HfTe (P4/nmm), freestanding sheet, 2-layer slab by r2SCAN+D3(BJ) => mean NN distance 2.938 Å, height difference Δz between the highest and lowest atoms 11.69 Å, average spacing between adjacent layers 7.295 Å
anatase TiO2 (I41/amd), (101) surface, 7.0 Å film by HSE06 hybrid DFT => mean NN distance 1.841 Å, extent of the slab's atomic coordinates along the surface normal 5.767 Å, shortest nearest-neighbor distance 1.771 Å
Si2CGe (Fmm2), (110) surface, 8.1 Å film by r2SCAN meta-GGA => mean NN distance 1.887 Å, extent of the slab's atomic coordinates along the surface normal 7.298 Å, shortest nearest-neighbor distance 1.766 Å
germanous oxide (Imm2), freestanding sheet, 2-layer slab by r2SCAN+rVV10 => mean NN distance 1.933 Å, height difference Δz between the highest and lowest atoms 8.830 Å, average spacing between adjacent layers 6.515 Å
As2PtRb2(100) surface (Cmcm), 6.6-Å-thick slab by r2SCAN meta-GGA => mean NN distance 2.812 Å, extent of the slab's atomic coordinates along the surface normal 5.459 Å, shortest nearest-neighbor distance 2.441 Å
Co2PtPd (P4/mmm), (110) surface, 5.6 Å film by r2SCAN meta-GGA => mean NN distance 2.602 Å, extent of the slab's atomic coordinates along the surface normal 3.914 Å, shortest nearest-neighbor distance 2.559 Å
HfSTe (P3m1), freestanding sheet, 3-layer slab by r2SCAN+D3(BJ) => mean NN distance 2.656 Å, height difference Δz between the highest and lowest atoms 15.73 Å, average spacing between adjacent layers 6.189 Å
GeTe3Ti (R-3), freestanding sheet, 1 layer thick by rVV10 => mean NN distance 2.659 Å, height difference Δz between the highest and lowest atoms 3.667 Å, cell parameter a 6.972 Å
ZrOsAs (P-62m), (10-10) surface, 22.7 Å film by r2SCAN meta-GGA => mean NN distance 2.578 Å, extent of the slab's atomic coordinates along the surface normal 21.36 Å, shortest nearest-neighbor distance 2.453 Å
AlCo2Fe2(0001) surface (R-3m), 8.3-Å-thick slab by DFT (PBEsol) => mean NN distance 2.348 Å, extent of the slab's atomic coordinates along the surface normal 7.038 Å, shortest nearest-neighbor distance 2.317 Å
WZn3Zr4(110) surface (P4/mmm), 11.8-Å-thick slab by r2SCAN meta-GGA => mean NN distance 2.838 Å, extent of the slab's atomic coordinates along the surface normal 9.778 Å, shortest nearest-neighbor distance 2.773 Å
AgPd3(0001) surface (P6_3/mmc), 9.1-Å-thick slab by r2SCAN meta-GGA => mean NN distance 2.775 Å, extent of the slab's atomic coordinates along the surface normal 7.069 Å, shortest nearest-neighbor distance 2.764 Å
CuGaU(11-20) surface (P6_3/mmc), 4.6-Å-thick slab by DFT (PBEsol) => mean NN distance 2.675 Å, extent of the slab's atomic coordinates along the surface normal 2.441 Å, shortest nearest-neighbor distance 2.627 Å
LaNiSi2 (R-3m), (11-20) surface, 3.9 Å film by r2SCAN meta-GGA => mean NN distance 2.494 Å, extent of the slab's atomic coordinates along the surface normal 1.935 Å, shortest nearest-neighbor distance 2.293 Å
CuLaNiY(110) surface (F-43m), 7.3-Å-thick slab by r2SCAN meta-GGA => mean NN distance 2.846 Å, extent of the slab's atomic coordinates along the surface normal 5.189 Å, shortest nearest-neighbor distance 2.611 Å
MgTiTa (P4/nmm), (110) surface, 6.9 Å film by r2SCAN meta-GGA => mean NN distance 2.795 Å, extent of the slab's atomic coordinates along the surface normal 4.525 Å, shortest nearest-neighbor distance 2.650 Å